| compound | symmetry | case | method | remark | result |
|---|---|---|---|---|---|
| ordered Hf₀.₅Zr₀.₅O₂ (010) surface | No. 7 | 5.0 Å thin film | HSE06@PBE | - | calculated E_g^dir 5.300 eV |
| Zr3Ta2C5 | C2/m | - | r2SCAN | - | density of states N(E) averaged over approximately E_F ± 0.4 eV 0.257 states/eV per atom |
| L12 PtNi₃ (111) surface | No. 221 | 10.6 Å thin film | PBEsol | doubtful | density of states N(E) averaged over approximately E_F ± 0.2 eV 1.741 states/eV per atom |
| NaLiY₂Se₄ (010) surface | No. 12 | 10.1 Å thin film | vdW-DF2 | - | EA 3.2 eV |
| ordered Bi₂S₁.₅Te₁.₅ | No. 12 | sheet, 2-layer | r²SCAN+D4 | - | VBM depth below vacuum 5.6 eV |
| Sc₂PBr₂Cl | No. 47 | - | PET-MAD-S 1.6 (machine-learned potential) | - | G_Hill 39.40 GPa; Hill-averaged Young's modulus 97.83 GPa; ω_max(Γ) of the simulation cell 246.4 1/cm; mixing enthalpy with respect to P4/mmm Sc₂PBr₃ and P4/mmm Sc₂PCl₃ 23.41 meV/atom |
| ordered FeS₀.₅Se₀.₅ | No. 99 | - | PBE | doubtful: it includes the strain energy of another functional's geometry | E_form -0.4 eV/atom |
| BiSb₃Te₆ | No. 8 | neutral O interstitial (Oᵢ), simulation box of 30 atoms | PBE+D3 | - | calculated HOMO-LUMO gap 0.192 eV |
| La2ScLuO6 | Pm | - | PBE | - | volume per atom 15 Å³ per atom |
| NaIn₂ | No. 191 | - | PET-OMat-S (machine-learned potential) | - | E_form -0.1 eV/atom |
| CuMnSb | No. 119 | neutral Mn-site vacancy (VMn), simulation box of 24 atoms | PBEsol | - | mean radial shift ⟨Δr⟩ of the defect's first neighbours (negative if inward) -0.033 Å; maximum host-atom displacement Δr_max 0.034 Å |
| α-Rh₂O₃ (0001) surface | - | 18.7 Å thin film | MACE-MPA-0 (machine-learned potential) | - | γ_surf 0.8 J/m^2 |